DFT results

## Ge1 S1 Sn2 Te2 in P3m1, Sb_Ge defect, substituted fraction x = 1/4
PBE results
substitutional energy: 0.58 eV

## bcc rubidium, substitutional potassium dopant, 1 in 32
r²SCAN results
substitutional energy: 0.02 eV

## natrotantite (Na2Ta4O11), Li_Na defect, substituted fraction x = 1/4
LDA results
remark: doubtful: it includes the strain energy of another functional's geometry
substitutional energy: 0.06 eV

## Al9 Nb1 Ta2 in Fmmm, vanadium substitutional on Ta, substituted fraction x = 1/6
PBE results
substitutional energy: 0.18 eV

## Hg1 Se1 Te1 Zn1 in R3m, In_Hg defect, substituted fraction x = 1/7
SevenNet-0 (machine-learned potential) results
substitutional energy: -0.66 eV

## Ba2 Hf1 O6 Pb1 in Fm-3m, Ta_Pb defect, substituted fraction x = 1/4
PET-MAD-S 1.6+D3(BJ) (machine-learned potential) results
substitutional energy: -7.88 eV

## O6 Re1 W1 in P4/mmm, vanadium substitutional on W, substituted fraction x = 1/4
PET-MAD-S 1.6 (machine-learned potential) results
substitutional energy: 0.67 eV

## Ca1 F4 Zn1 in Cmmm, Al_Ca defect, substituted fraction x = 1/4
PBEsol results
substitutional energy: 2.92 eV

## WSe2, V substituting for W in a sheet, 1 in 12
PBEsol results
substitutional energy: -0.20 eV

## WMoSe2Te2 in P3m1, I substituting for Se (next to 3 W), 1 in 8
LDA results
remark: doubtful: it includes the strain energy of another functional's geometry
substitutional energy: 1.19 eV

## SiGe in P-6m2, Ga substituting for Si (next to 4 Si), 1 in 16
optB88-vdW results
remark: doubtful: it includes the strain energy of another functional's geometry
substitutional energy: 0.17 eV

## C2 Nb1 Ti1 in R-3m, W_Ti defect, substituted fraction x = 1/7
PBEsol results
substitutional energy: 1.79 eV

## Mg2CdO3 in P-3m1, P substituting for O (next to 3 Cd and 3 Mg), 1 in 12
MACE-MPA-0 (machine-learned potential) results
substitutional energy: 5.62 eV

## N6 Nb1 Ta5 in Cm, Ru_Ta defect (site 4 of 4), substituted fraction x = 1/10
PBE results
remark: doubtful: it includes the strain energy of another functional's geometry
substitutional energy: 4.27 eV

## Ag1 Zr1 in R-3m, Sc_Zr defect, substituted fraction x = 1/16
PBEsol results
substitutional energy: -0.04 eV

## B4 C2 Nb3 Ta3 in P-3m1, O_C defect, substituted fraction x = 1/6
r²SCAN results
substitutional energy: -3.15 eV

## Ni5 Y1 in P6/mmm, Sr_Y defect, substituted fraction x = 1/6
PET-OMat-S (machine-learned potential) results
substitutional energy: 1.92 eV

## Pd1 Pt1 S2 Te2 in Pm, Cl_S defect (next to 2 Pd and 1 Pt), substituted fraction x = 1/8
r2SCAN+D3(BJ) results
remark: doubtful: the cell's symmetry or starting geometry may have kept it from a lower structure
substitutional energy: -0.15 eV

## alpha-trisilicon tetranitride, C_N defect (site 4 of 4), substituted fraction x = 1/16
PBE results
substitutional energy: 3.68 eV

## Hf1 S4 Sn1 in P2/m, Sc_Hf defect, biaxial ε∥ = +1.5% in (100) (parent hex. {0001}), 1/4 substitution
PBE+D3(BJ) results
substitutional energy: 0.44 eV

## Cu1 S4 Ti2 in I41/amd, Zn_Cu defect, substituted fraction x = 1/4
PET-OMat-S (machine-learned potential) results
substitutional energy: -0.32 eV

## osbornite (titanium(III) nitride), C_N defect, substituted fraction x = 1/16
PBEsol results
substitutional energy: 1.89 eV

## beryllium selenide in P63mc, As_Se defect, -3% (0001) epitaxial strain, dopant fraction 1/18
PBEsol results
substitutional energy: 2.37 eV

## La2 O6 Pb1 Ti1 in R-3, Bi_Ti defect, substituted fraction x = 1/4
PBE results
substitutional energy: 7.20 eV

## titanium monoaluminide in P-6m2, Pb_Al defect, substituted fraction x = 1/18
SevenNet-0 (machine-learned potential) results
substitutional energy: 0.98 eV

## 4H-germanium, Sb_Ge defect (site 2 of 2), substituted fraction x = 1/32
MACE-MPA-0 (machine-learned potential) results
substitutional energy: 0.45 eV

## rocksalt tin antimonide in Fm-3m, Bi_Sn defect, substituted fraction x = 1/16
TPSS results
remark: doubtful
substitutional energy: 0.12 eV

## Pt2 Si3 in P63/mmc, Zn_Pt defect, substituted fraction x = 1/12
r²SCAN results
substitutional energy: 2.35 eV

## Hf4InAlC2 in P-6m2, Cd substituting for In, 1 in 4
PBE results
substitutional energy: 0.62 eV

## Hf1 S1 Se1 in P-3m1, Bi_Hf defect (next to 6 Se), substituted fraction x = 1/12
WC results
remark: doubtful: it includes the strain energy of another functional's geometry
substitutional energy: 4.09 eV

## Mo3 Nb1 Se8 in Pmm2, S_Se defect (site 3 of 4), substituted fraction x = 1/16
PBE+D3(BJ) results
substitutional energy: -0.43 eV

## Ge1 Sn1 in R-3m, In_Sn defect, substituted fraction x = 1/14
PBE results
remark: doubtful: it includes the strain energy of another functional's geometry
substitutional energy: 0.25 eV